DFT results

Crystal & Space group & Method & Result \\
\hline
Ni$_5$O$_8$ & C2/m & r2SCAN+U & electron band mass 1.80 m_e \\
Mg3HfZr & P63mc & r2SCAN & unscreened plasma energy of the conduction electrons 3.64 eV; minimum Drude plasma frequency over polarization directions 2.68 eV; first (lowest) plasmon energy 13.71 eV; localised surface plasmon Q factor (−ε$_1$/ε$_2$) for 633 nm light 0.54; percentage of solar radiation absorbed by an opaque slab 31 %; daylight transmittance of a 10 nm film 22 % \\
hexagonal Eu(OH)$_3$ & - & r2SCAN & valence-band effective DOS at 300 K 2.5e+20 per cm³; ΔE to next VB (same spin) 0.01 eV; separation of the valence-band edges of the two spin channels 0.21 eV \\
MgMnGa$_2$O$_6$ & R3 & r2SCAN+U & B/G ratio 1.97; longitudinal elastic wave velocity (v$_l$) 7.98 km/s; transverse speed of sound 4.39 km/s; average speed of sound 4.89 km/s; T$_D$ 684 K; minimum lattice contribution to the thermal conductivity 2.1 W m⁻¹ K⁻¹ \\